Calculated properties

Within PBE, monoclinic Pb7O4(BO3)Br3 (C2/c) (remark: it relaxed far from the starting structure) is found to have a unit-cell edge length a of 16.930 angstrom, a lattice constant b of 9.060 angstrom, a unit cell dimension c of 22.043 angstrom and a unit cell parameter beta of 97.95 deg.
rock-salt CaSe (Fm-3m) was studied in r2SCAN+D4, where its bulk modulus K equals 53 GPa. Experimentally, it has a bulk modulus of 52 GPa (298 K, isothermal).
corundum-type vanadium(III) oxide (R-3c) was studied in vdW-DF-cx, where its elastic tensor component C33 equals 421 GPa, its elastic tensor component C44 equals 162 GPa and its elastic tensor component C66 equals 100 GPa. Experiment gives it a C33 of 332 GPa (trigonal, single crystal, 293 K, ultrasonic) and a C44 of 80 GPa (high-temperature metallic phase, 273 K).
Within HSE06, CdCl2-type nickel(II) chloride is found to have a static relative permittivity of 5.